{"formula": "PNS", "sg": "P32", "xc": "r2SCAN+D4", "volume [Å³ per atom]": 16.1}
{"formula": "tetragonal CuGa₄InY", "sg": "P4/mmm", "xc": "LDA", "remark": "doubtful: it includes the strain energy of another functional's geometry", "formation energy per atom [eV per atom]": -0.32}
{"formula": "tetragonal Al₅CuTi₂", "sg": "P4/mmm", "xc": "r2SCAN", "volume [Å³ per atom]": 15.4}
{"formula": "orthorhombic AsAuCsK", "sg": "Ama2", "xc": "HSE06", "formation energy per atom [eV per atom]": -0.53}
{"formula": "rhombohedral AlIn₃Mg₂O₈", "sg": "R3̄m", "case": "same cell size and shape as Cd₂In₃AlO₈", "xc": "PBE0", "computed energy band gap [eV]": 3.98}
{"formula": "monoclinic AlGaS₂", "sg": "Cm", "xc": "PET-OMat-S+D3(BJ) (machine-learned potential)", "remark": "without LO-TO splitting", "ω_max(Γ) [cm^-1]": 468}
{"formula": "Ta2NbAl9", "sg": "Fmmm", "xc": "PBEsol", "remark": "doubtful", "electrical resistivity at 300 K [micro-ohm cm]": 24.3}
{"formula": "Ti2ZnN", "sg": "P63/mmc", "case": "+2.4% uniaxial strain along [1-100], other dimensions held", "xc": "r2SCAN", "mean density of states in a window of roughly ±0.2 eV centred on EF [states/eV per atom]": 0.460, "ΔE vs. the undeformed cell [meV/atom]": 6.986, "uniaxial stress (+ tensile, − compressive) [GPa]": 7.212}
{"formula": "HfNb2C3", "sg": "P-3m1", "xc": "HSE06", "volume [Å³ per atom]": 13.5}
{"formula": "33R-CSi", "case": "under biaxial strain of +1% in the (112̄0) plane, other dimensions fixed", "experiment": "unstrained CSi (3C, F-43m): electronic permittivity 6.38 (298 K); unstrained CSi (6H, P63mc): refractive index 2.7", "xc": "PBEsol", "lowest zone-centre optic mode frequency (negative when imaginary) [cm^-1]": 81.10, "⟨ε∞⟩": 7.240, "polarization-averaged long-wavelength refractive index": 2.691}
{"formula": "orthorhombic O₃Sr₂Zn", "sg": "Pnma", "xc": "PBEsol", "formation energy per atom [eV per atom]": -2.38}
{"formula": "cubic Al₂Pd", "sg": "Fm3̄m", "case": "under biaxial strain of +3.6% in the (001) plane, other dimensions fixed", "xc": "LAK", "mean density of states in a window of roughly ±0.2 eV centred on EF [states/eV per atom]": 0.389, "⟨vF⟩ [10⁵ m/s]": 10.75, "ΔE vs. the undeformed cell [meV/atom]": 31.03, "average in-plane stress (σxx + σyy)/2 (tensile > 0) [GPa]": 7.143}
{"formula": "Lu2RhNi", "sg": "P4/mmm", "xc": "MS-PBEl", "remark": "doubtful", "mean density of states in a window of roughly ±0.2 eV centred on EF [states/eV per atom]": 0.472}
{"formula": "rhombohedral Al₂C₂Nb", "sg": "R3̄m", "xc": "PBEsol", "formation energy per atom [eV per atom]": -0.20}
{"formula": "GaAl5PAs5", "sg": "P3m1", "xc": "PET-OMAD-S (machine-learned potential)", "volume [Å³ per atom]": 22.4}
{"formula": "Hf3Mo2Pd", "sg": "P4/mmm", "xc": "PBEsol", "elastic modulus C33 [GPa]": 264.8, "elastic modulus C44 [GPa]": 56.32, "polarization-averaged intraband plasma energy [eV]": 5.061, "ωp (basal plane) [eV]": 5.421, "Drude plasma energy ħω_p along the c axis [eV]": 4.251, "mean ρ0 × λ over crystal directions [10⁻¹⁶ Ω m²]": 9.048}
{"formula": "Zn2Cd5Te7", "sg": "Imm2", "xc": "LDA", "remark": "doubtful: it includes the strain energy of another functional's geometry", "formation energy per atom [eV per atom]": -0.36}
{"formula": "Si", "sg": "Cmmm", "xc": "SG4", "mean density of states in a window of roughly ±0.4 eV centred on EF [states/eV per atom]": 0.364, "Γ-point frequency of the computational cell's topmost phonon branch [cm^-1]": 355.6}
{"formula": "monoclinic CTaTi", "sg": "Cm", "xc": "r2SCAN+SOC", "formation energy per atom [eV per atom]": -0.68}
{"formula": "tetragonal CdMg₂O₄Zn", "sg": "P4̄m2", "case": "(001)-plane biaxial strain: +1%", "xc": "rMS-RPBEl", "ΔE vs. the undeformed cell [meV/atom]": 0.692, "average in-plane stress (σxx + σyy)/2 (tensile > 0) [GPa]": 0.814}
{"formula": "tetragonal CdMgS₄Zn₂", "sg": "P4̄2m", "case": "(001)-plane biaxial strain: +1%", "xc": "HSE06", "strain component in the direction normal to (001) [%]": -1.261}
{"formula": "tetragonal Br₄Cu₂Zn", "sg": "P4̄2m", "xc": "HISS", "elastic modulus C13 [GPa]": 20.78, "elastic modulus C33 [GPa]": 33.81, "elastic modulus C44 [GPa]": 17.92, "Poisson's ratio νH in the Hill approximation": 0.297, "polycrystalline longitudinal elastic wave velocity vl [km/s]": 2.871, "shear sound speed (polycrystalline) [km/s]": 1.542}
{"formula": "tetragonal Al₃CuNi₂", "sg": "P4/mmm", "xc": "PBEsol", "elastic modulus C33 [GPa]": 202.7, "elastic modulus C44 [GPa]": 119.5, "Poisson's ratio νH in the Hill approximation": 0.305}
{"formula": "Au3Zn2Al", "sg": "Cmmm", "case": "at 2.5 GPa", "xc": "TASK", "mean density of states in a window of roughly ±0.2 eV centred on EF [states/eV per atom]": 0.209}
{"formula": "Li2CrO2", "sg": "P-3m1", "xc": "r2SCAN+SOC", "remark": "not the ground state", "mean density of states in a window of roughly ±0.2 eV centred on EF [states/eV per atom]": 0.186, "largest atomic spin magnetic moment [Bohr magnetons]": 2.888, "largest magnitude of the atomic orbital moment μL [Bohr magnetons]": 0.026}
{"formula": "trigonal Hf₂O", "sg": "P3̄m1", "xc": "PBEsol", "B0 [GPa]": 193}
{"formula": "bromellite (BeO)", "case": "(112̄0)-plane biaxial strain: +1.5%", "experiment": "unstrained BeO (P63mc): band gap 10.6 eV", "xc": "HSE06", "computed energy band gap [eV]": 9.21}
{"formula": "rhombohedral BaCrF₆", "sg": "R3̄m", "case": "(0001)-plane biaxial strain: +1%", "xc": "r2SCAN+rVV10", "largest atomic spin magnetic moment [Bohr magnetons]": 1.780, "ΔE vs. the undeformed cell [meV/atom]": 1.284, "average in-plane stress (σxx + σyy)/2 (tensile > 0) [GPa]": 1.390}
{"formula": "tetragonal PdTa", "sg": "P4/nmm", "xc": "vdW-DF3-opt1", "lowest zone-centre optic mode frequency (negative when imaginary) [cm^-1]": 130.0}
{"formula": "Pb2Zn5S5Te2", "sg": "R3m", "xc": "HSE06", "computed Eg^dir [eV]": 0.915, "harmonic mean of the directional hole effective masses [m0]": 0.331}
{"formula": "cubic MgNi₂Ti", "sg": "Fm3̄m", "xc": "PBEsol", "mean density of states in a window of roughly ±0.2 eV centred on EF [states/eV per atom]": 0.808, "⟨vF⟩ [10⁵ m/s]": 3.825, "polycrystalline shear modulus in the Voigt-Reuss-Hill approximation [GPa]": 53.65, "aggregate Young's modulus Y (VRH) [GPa]": 142.8, "elastic modulus C11 [GPa]": 187.5, "elastic modulus C12 [GPa]": 117.1}
{"formula": "rhombohedral AsGeK", "sg": "R3m", "xc": "r2SCAN", "computed energy band gap [eV]": 0.75}